Within HSE06 + transition-state theory with a kT/h prefactor, an oxygen vacancy close to the interface between amorphous Al2O3 and (-201) β-Ga2O3 (1.1 Å into the β-Ga2O3 from interface 1, total charge +2, reaction: H in the O vacancy + H on a nearby anion → the vacancy + H2) (remark: one path at one site in one model; not checked against measurements) is found to have a log10 of the ZPE-corrected reverse rate constant in s⁻¹ at 125 °C of 10.5 and a log10 of the ZPE-corrected reverse rate constant in s⁻¹ at 400 °C of 11.7.
Within HISS + transition-state theory with a kT/h prefactor, oxygen vacancy near the a-Al2O3/a-In3GaZn2O8 interface (2.6 Å into the amorphous In3GaZn2O8 from interface 1, total charge 0, reaction: the O vacancy + H2 → 2 H on its cations) (remark: one path at one site in one model; not checked against measurements) is found to have a log10 of the ZPE-corrected reverse rate constant in s⁻¹ at 125 °C of -1.5 and a log10 of the ZPE-corrected reverse rate constant in s⁻¹ at 400 °C of 4.6.
a vacant oxygen site near the boundary between the Al2O3 overlayer and gallium-terminated GaAs(001) (0.1 Å into the amorphous Al2O3 from interface 1, the upper cation-terminated (001) face of GaAs against Al2O3, total charge +1, reaction: H in the O vacancy → the vacancy + H on a nearby anion) was studied in HISS + transition-state theory with a kT/h prefactor (remark: one path at one site in one model; the products have a lower arrangement; not checked against measurements), where its log10 of the ZPE-corrected reverse rate constant in s⁻¹ at 125 °C equals 7.9 and its log10 of the ZPE-corrected reverse rate constant in s⁻¹ at 400 °C equals 10.2.
Within HSE06 + transition-state theory with a kT/h prefactor, a regular Si-O bond near the interface of HfO2/SiO2 on Si0.75Ge0.25(001) strained to Si (0.5 Å into the amorphous SiO2 from interface 1, the upper (001) face of Si0.75Ge0.25 against SiO2, total charge 0, reaction: Si-O + NH3 → Si-NH2 + H-O) (remark: one path at one site in one model; may include a change elsewhere in the stack; the products have a lower arrangement; not checked against measurements) is found to have a log10 of the ZPE-corrected reverse rate constant in s⁻¹ at 125 °C of 6.7 and a log10 of the ZPE-corrected reverse rate constant in s⁻¹ at 400 °C of 9.5.
oxygen vacancy near the a-Al2O3/a-InGa3Zn2O8 interface (6.7 Å into the amorphous InGa3Zn2O8 from interface 2, total charge +1, reaction: H in the O vacancy → the vacancy + H on a nearby anion) was studied in r²SCAN + transition-state theory with a kT/h prefactor (remark: one path at one site in one model; an end point may not be fully relaxed; more than one step, with one saddle converged; the path dips below its end; the products have a lower arrangement; not checked against measurements), where its log10 of the ZPE-corrected reverse rate constant in s⁻¹ at 125 °C equals -4.4 and its log10 of the ZPE-corrected reverse rate constant in s⁻¹ at 400 °C equals 2.9.
Within HISS + transition-state theory with a kT/h prefactor, a Si dangling bond (backed by three Si) near the interface of SiO2 on Si0.75Ge0.25(001) strained to Si (0.8 Å into the Si0.75Ge0.25 from interface 2, total charge 0, reaction: Si• + H2O → Si-OH + H) (remark: one path at one site in one model; the bonds that change differ from those named; the released atom ends up bonded, not free; not checked against measurements) is found to have a log10 of the ZPE-corrected reverse rate constant in s⁻¹ at 125 °C of 0.1 and a log10 of the ZPE-corrected reverse rate constant in s⁻¹ at 400 °C of 5.5.
Within HISS + transition-state theory with a kT/h prefactor, an O vacancy near the interface of amorphous Al2O3 on bixbyite In2O3(001) (2.4 Å into the bixbyite In2O3 from interface 1, total charge 0, reaction: the O vacancy + H2 → 2 H on its cations) (remark: one path at one site in one model; the products have a lower arrangement; not checked against measurements) is found to have a log10 of the ZPE-corrected reverse rate constant in s⁻¹ at 125 °C of -5.6 and a log10 of the ZPE-corrected reverse rate constant in s⁻¹ at 400 °C of 2.2.
near-interface O vacancy in Si4O5N2/Si(001) (0.3 Å into the amorphous Si4O5N2 from interface 1, total charge 0, reaction: Si-Si + NH3 → Si-NH2 + H-Si) was studied in HSE06 + transition-state theory with a kT/h prefactor (remark: one path at one site in one model; an end point may not be fully relaxed; more than one step, with one saddle converged; not checked against measurements), where its log10 of the ZPE-corrected reverse rate constant in s⁻¹ at 125 °C equals -21.8 and its log10 of the ZPE-corrected reverse rate constant in s⁻¹ at 400 °C equals -7.4.
oxygen vacancy near the a-HfO2/a-In3GaZn2O8 interface (0.0 Å into the amorphous HfO2 from interface 2, total charge 0, reaction: the O vacancy + H2 → 2 H on its cations) was studied in HISS + transition-state theory with a kT/h prefactor (remark: one path at one site in one model; may include a change elsewhere in the stack; not checked against measurements), where its log10 of the ZPE-corrected reverse rate constant in s⁻¹ at 125 °C equals -0.9 and its log10 of the ZPE-corrected reverse rate constant in s⁻¹ at 400 °C equals 5.0.
O-vacancy defect near the interface of an amorphous SiO2 film on amorphous InGaZnO4 (model #2) (6.4 Å into the amorphous InGaZnO4 from interface 2, total charge 0, reaction: the O vacancy + H2 → 2 H on its cations) was studied in HSE06 + transition-state theory with a kT/h prefactor (remark: one path at one site in one model; an end point may not be fully relaxed; more than one step, with one saddle converged; not checked against measurements), where its log10 of the ZPE-corrected reverse rate constant in s⁻¹ at 125 °C equals 0.8 and its log10 of the ZPE-corrected reverse rate constant in s⁻¹ at 400 °C equals 6.0.
Within HSE06 + transition-state theory with a kT/h prefactor, a Si•(O₂Si) dangling bond near the Si(110)/SiO2 boundary (1.4 Å into the amorphous SiO2 from interface 1, total charge -1, reaction: Si-H + H in a bond of the channel → bare Si + H2) (remark: one path at one site in one model; the bonds that change differ from those named; the products have a lower arrangement; this method missed its lab check) is found to have a log10 of the ZPE-corrected reverse rate constant in s⁻¹ at 125 °C of 6.9 and a log10 of the ZPE-corrected reverse rate constant in s⁻¹ at 400 °C of 9.6.
near-interface N vacancy in Si2N2O/Si(001) (4.3 Å into the amorphous Si2N2O from interface 1, total charge +1, reaction: among the atoms of the N vacancy + H2, a step that breaks Si-Si and H-H and forms N-Si, Si-H, Si-H and Si-H) was studied in HSE06 + transition-state theory with a kT/h prefactor (remark: one path at one site in one model; a more direct path may be much lower; the H2 is bound to the site; not checked against measurements), where its log10 of the ZPE-corrected reverse rate constant in s⁻¹ at 125 °C equals 0.4 and its log10 of the ZPE-corrected reverse rate constant in s⁻¹ at 400 °C equals 5.8.
N vacancy close to the Al0.25Ga0.75N(0001)/Al2O3 interface (6.1 Å into the Al0.25Ga0.75N from interface 2, the N face, (000-1), of Al0.25Ga0.75N against Al2O3, total charge +2, reaction: H in the N vacancy → the vacancy + H on a nearby anion) was studied in HISS + transition-state theory with a kT/h prefactor (remark: one path at one site in one model; the products have a lower arrangement; not checked against measurements), where its log10 of the ZPE-corrected reverse rate constant in s⁻¹ at 125 °C equals 2.9 and its log10 of the ZPE-corrected reverse rate constant in s⁻¹ at 400 °C equals 7.2.
Within HSE06+D3(BJ) + transition-state theory with a kT/h prefactor, a regular Al-Sn bond near the interface of amorphous Al2O3 on SnO(001) (0.7 Å into the SnO from interface 1, total charge 0, reaction: Al-Sn + H2 → Al-H + H-Sn) (remark: one path at one site in one model; not checked against measurements) is found to have a log10 of the ZPE-corrected reverse rate constant in s⁻¹ at 125 °C of 9.7 and a log10 of the ZPE-corrected reverse rate constant in s⁻¹ at 400 °C of 11.2.
a near-interface N dangling bond back-bonded to two Si for Si3N4 on Si(001) (3.0 Å into the amorphous Si3N4 from interface 1, total charge 0, reaction: N• + H2 → N-H + H) was studied in r²SCAN+rVV10 + transition-state theory with a kT/h prefactor (remark: one path at one site in one model; the released atom ends up bonded, not free; an end point may not be fully relaxed; not checked against measurements), where its log10 of the ZPE-corrected reverse rate constant in s⁻¹ at 125 °C equals 2.0 and its log10 of the ZPE-corrected reverse rate constant in s⁻¹ at 400 °C equals 6.7.
Within r²SCAN+rVV10 + transition-state theory with a kT/h prefactor, an N dangling bond (backed by three Ga) near the interface of Al2O3 on GaN(0001) (1.0 Å into the GaN from interface 2, the N face, (000-1), of GaN against Al2O3, total charge 0, reaction: N• + H2 → N-H + H) (remark: one path at one site in one model; not checked against measurements) is found to have a log10 of the ZPE-corrected reverse rate constant in s⁻¹ at 125 °C of 6.7 and a log10 of the ZPE-corrected reverse rate constant in s⁻¹ at 400 °C of 9.5.
Within r²SCAN + transition-state theory with a kT/h prefactor, a Ge dangling bond backed by two Ge atoms and one Si atom near the interface of SiO2 on Si0.25Ge0.75(001) at its own lattice constant (0.5 Å into the Si0.25Ge0.75 from interface 2, total charge +1, reaction: Ge-H + H in a bond of the channel → bare Ge + H2) (remark: one path at one site in one model; the same calculation in HSE06 missed its lab check) is found to have a log10 of the ZPE-corrected reverse rate constant in s⁻¹ at 125 °C of 2.6 and a log10 of the ZPE-corrected reverse rate constant in s⁻¹ at 400 °C of 7.0.
Within HISS + transition-state theory with a kT/h prefactor, an N vacancy near the interface of Si3N4 on the polar faces of GaN (0.8 Å into the GaN from interface 2, the N face, (000-1), of GaN against Si3N4, total charge +1, reaction: the N vacancy + H2 → 2 H on its cations) (remark: one path at one site in one model; the H2 is bound to the site; not checked against measurements) is found to have a log10 of the ZPE-corrected reverse rate constant in s⁻¹ at 125 °C of -6.1 and a log10 of the ZPE-corrected reverse rate constant in s⁻¹ at 400 °C of 1.9.
Within HSE06 + transition-state theory with a kT/h prefactor, a Si dangling bond (backed by two Si and one O) near the interface of HfO2 on Si(001) (0.6 Å into the Si from interface 2, the lower (001) face of Si against HfO2, total charge +1, reaction: Si-H → bare Si + H in a nearby bond) (remark: one path at one site in one model; this method missed its lab check) is found to have a log10 of the ZPE-corrected reverse rate constant in s⁻¹ at 125 °C of 6.3 and a log10 of the ZPE-corrected reverse rate constant in s⁻¹ at 400 °C of 9.2.
normal O site near the interface of an amorphous HfO2 film on amorphous In2O3 (1.3 Å into the amorphous In2O3 from interface 1, total charge +1, reaction: O-H → H on another O, sought towards the channel's middle) was studied in HISS + transition-state theory with a kT/h prefactor (remark: one path at one site in one model; not checked against measurements), where its log10 of the ZPE-corrected reverse rate constant in s⁻¹ at 125 °C equals 7.3 and its log10 of the ZPE-corrected reverse rate constant in s⁻¹ at 400 °C equals 9.8.
oxygen vacancy near the a-ZrO2/a-Al2O3 interface (0.9 Å into the amorphous Al2O3 from interface 1, total charge +1, reaction: H in the O vacancy → the vacancy + H on a nearby anion) was studied in HSE06 + transition-state theory with a kT/h prefactor (remark: one path at one site in one model; the products have a lower arrangement; not checked against measurements), where its log10 of the ZPE-corrected reverse rate constant in s⁻¹ at 125 °C equals 7.0 and its log10 of the ZPE-corrected reverse rate constant in s⁻¹ at 400 °C equals 9.6.
a normal Si-Si bond near the interface between SiO2 and Si0.5Ge0.5(001) strained to the Si lattice constant (1.6 Å into the Si0.5Ge0.5 from interface 1, total charge +1, reaction: Si-H-Si → Si-Si + H on a nearby anion) was studied in r²SCAN + transition-state theory with a kT/h prefactor (remark: one path at one site in one model; the products have a lower arrangement; not checked against measurements), where its log10 of the ZPE-corrected reverse rate constant in s⁻¹ at 125 °C equals 6.3 and its log10 of the ZPE-corrected reverse rate constant in s⁻¹ at 400 °C equals 9.2.
Within HISS + transition-state theory with a kT/h prefactor, an O vacancy near the interface of amorphous HfO2 on amorphous InGaZn4O7 (2.7 Å into the amorphous InGaZn4O7 from interface 1, total charge +1, reaction: H in the O vacancy → the vacancy + H on a nearby anion) (remark: one path at one site in one model; not checked against measurements) is found to have a log10 of the ZPE-corrected reverse rate constant in s⁻¹ at 125 °C of 0.7 and a log10 of the ZPE-corrected reverse rate constant in s⁻¹ at 400 °C of 5.9.
Within r²SCAN + transition-state theory with a kT/h prefactor, host Si-O bond close to the interface of an amorphous La2O3 film on amorphous SiO2 (2.7 Å into the amorphous SiO2 from interface 1, total charge 0, reaction: Si-O + a free H atom → Si• + H-O) (remark: one path at one site in one model; an end point may not be fully relaxed; may include a change elsewhere in the stack; more than one step, with one saddle converged; not checked against measurements) is found to have a log10 of the ZPE-corrected reverse rate constant in s⁻¹ at 125 °C of 9.3 and a log10 of the ZPE-corrected reverse rate constant in s⁻¹ at 400 °C of 11.0.